| compound | case | theory | remark | net W gain per ALD cycle at a substrate temperature of 100 °C [atoms/nm²] |
|---|---|---|---|---|
| thermal ALD of W on W(110) from WOCl4, then (CH3)3CNH2 | doses: 10 Pa for 2 s then 100 Pa for 10 s, with 5 s purges | a mean-field microkinetic model on rev-vdW-DF2 (worse than guessing on published processes) | this model missed its lab check; no growth of W, with solid WCl2 favoured; that may be false, as this functional puts deposition too far uphill | 0.00 |